rhombohedral Li2PbTeO6 (R3); SevenNet-l3i5 (machine-learned potential); lowest ω_opt(Γ) (< 0 if imaginary) 136.0 cm-1
2H-tungsten(IV) selenide, -1.5% (0001) biaxial strain; PET-MAD-S 1.6+D3(BJ) (machine-learned potential); lowest ω_opt(Γ) (< 0 if imaginary) 17.92 cm-1
tetragonal LiMgP (P4/nmm); PET-OMat-S (machine-learned potential); lowest ω_opt(Γ) (< 0 if imaginary) 159.6 cm-1
rhombohedral ordered In0.5Ga0.5Sb (R-3m); PET-MAD-S 1.6 (machine-learned potential); lowest ω_opt(Γ) (< 0 if imaginary) 60.47 cm-1